Au2Ag (I4/mmm, #139) by AM05 => density of states within about 0.2 eV of the Fermi level 0.283 states/eV per atom, mean Fermi velocity 11.90 10⁵ m/s